- Nb2CN in Imm2: r²SCAN volume 11.2 Å³/atom
- AlCuHg2Te4 in Pmn2_1: r2SCAN+rVV10 calculated widest gap near the Fermi level 0.521 eV, calculated gap between filled and empty levels 0.521 eV
- ZrSnS4, neutral S-on-Sn antisite in a sheet, 36-atom cell, from the pure elements: HSE defect formation energy 3.23 eV
- GaMgPd2 in P4/mmm, Mg_Pd[0], 32-atom supercell, referenced to the pure elements: GGA-PBEsol defect formation energy 1.28 eV
- α-silver gallium oxide, Ge_Ag, 1 of 7 replaced: TM (remark: doubtful) net spin moment of the cell 0.490 μB, largest spin moment on one atom 0.117 μB
- chalcopyrite CdGeP2 in I-42d, S substituting for P, 1 in 16: DFT-LDA (remark: doubtful: it includes the strain energy of another functional's geometry) substitution energy 0.05 eV
- Ba6CaMg4Sr5 in C2/m: vdW-DF-cx density of states within about 0.4 eV of the Fermi level 1.115 states/eV per atom
- mitrofanovite Pt3Te4, Li_Pt (next to 3 Pt and 3 Te), 1 of 12 replaced: GGA-PBEsol density of states within about 0.4 eV of the Fermi level 0.379 states/eV per atom
- CuGaSe4Sn in I-4, V_Se[0], 35-atom supercell, referenced to the pure elements: r2SCAN+SOC (remark: doubtful: it includes the strain energy of another functional's geometry) defect formation energy 1.86 eV
- AsHf2 in P31m, Pb_As (site 1 of 2), 1 of 9 replaced: r2SCAN+rVV10 substitution energy 2.93 eV
- Cr4S8Sn (001) surface in F-43m, 5.0 Å slab: r²SCAN mean distance to the nearest neighbour 2.350 Å, distance between the film's outermost nuclei 2.799 Å, shortest distance between two atoms 2.293 Å
- P2Se4Zr5 in C2/m, V_Se[0] (6-fold site), 33-atom supercell, referenced to the pure elements: rVV10 defect formation energy 4.11 eV
- NiScY2Zn2 in P2/m: r²SCAN transverse speed of sound in a polycrystal 2.634 km/s, elastic Debye temperature 321.3 K
- CoSiZr in Pnma, Hf_Zr, 1 of 8 replaced: GGA-PBEsol density of states within about 0.4 eV of the Fermi level 0.704 states/eV per atom
- ordered Zr0.5Ti0.5Se3 in P-1: rev-vdW-DF2 volume 22.7 Å³/atom
- CuGaO6Si2 in R3, V_O[0] (next to 1 Cu and 2 Si), 40-atom supercell, referenced to the pure elements: MS-PBEl (remark: doubtful: it includes the strain energy of another functional's geometry) defect formation energy 3.73 eV